Computed values

[r²SCAN] Rh2YZn4 (No. 136): V/N = 16 A^3/atom
[r²SCAN] AuMgSc2 (No. 123): magnitude of the Mg quadrupole coupling constant = 5.78 MHz, maximum magnesium nuclear quadrupole resonance (NQR) frequency = 1.73 MHz
[r²SCAN+rVV10] PaPm2Rb2Se6 (No. 12): magnetic moment at the protactinium sites with 4f moments omitted = 0.96 Bohr magnetons
[r²SCAN] La3Ni2Sn7 (No. 65): avg. Bader vol. (La) = 23.7 Å3, avg. Bader vol. (Ni) = 16.4 Å3, avg. Bader vol. (Sn) = 27.6 Å3
[r²SCAN+SOC] KScW2O8 (C2/c): spin-splitting energy ΔE (VB) = 0.00 meV, valence-band spin-splitting coefficient α = 0.00 eV Å, spin splitting ΔCB = 0.00 meV, conduction-band spin-splitting coefficient α = 0.00 eV Å
[r²SCAN] monoclinic FOSc: Pugh's ductility index (B/G) = 2.26, longitudinal sound velocity vL = 8.00 km s⁻¹, vt = 4.23 km s⁻¹, mean acoustic wave velocity = 4.72 km s⁻¹, TD = 624 K, minimum lattice contribution to the thermal conductivity = 1.8 W/(m K)
[r²SCAN] scheelite-type LaNaO8W2 (No. 82): average net Bader charge per Na atom = 0.91 e, average net Bader charge per La atom = 2.30 e, average net Bader charge per W atom = 2.99 e, average net Bader charge per O atom = -1.15 e
[r²SCAN] GdCu2Sn2 (P4/nmm): density of states at the Fermi level with spin-orbit coupling = 0.30 per eV per atom
[r²SCAN+SOC] BrF2Rb (No. 194): band gap Eg including spin-orbit coupling (r2SCAN) = 3.27 eV
[r²SCAN] Ca6In2NO (No. 225): indium 5s occupation number per atom = 1.6, band center ε_5s − EF of occupied In states = -5.24 eV, indium 5p occupation number per atom = 3.4, band center ε_5p − EF of occupied In states = -0.90 eV, oxygen 2p occupation number per atom = 5.4, band center ε_2p − EF of occupied O states = -4.02 eV
[r²SCAN+U] GdO6Sr2U (No. 225): E(VB) − E(VB−1) in the spin channel of the valence-band maximum = 1.15 eV, absolute energy difference between the majority- and minority-spin VBMs = 1.48 eV
[r²SCAN] Sr4CeHfO8 (P2/m): electric field gradient (EFG) Vzz at cerium nuclei = 16.8 ×10²¹ V/m², η of the EFG at Ce = 0.03, electric field gradient (EFG) Vzz at hafnium nuclei = -40.3 ×10²¹ V/m², η of the EFG at Hf = 0.93, magnitude of the Hf quadrupole coupling constant = 3287 MHz, maximum hafnium nuclear quadrupole resonance (NQR) frequency = 639 MHz
[r²SCAN+rVV10] C6H22B10Ge2 (No. 13): C–H nearest-neighbor distance = 1.09 Å, B–H nearest-neighbor distance = 1.18 Å, distance between nearest carbon atoms = 1.69 Å, Ge–C nearest-neighbor distance = 1.94 Å
[r²SCAN] Au4GaGe (No. 10): width of the energy range where the principal components of Re ε differ in sign = 0.00 eV, absorptive part ε2 of the interband dielectric function averaged from 800 to 2500 nm = 55
[r²SCAN+rVV10] Bi7Sb5 (No. 8): electronic DOS at the Fermi energy = 0.016 per eV per atom
[r²SCAN] Mo2Si (No. 140): volume-normalised absorption cross-section of a small spherical particle in water over 400–700 nm = 12 μm²/μm³, volume-normalised absorption cross-section of a small spherical particle in water over 700–1350 nm = 4.5 μm²/μm³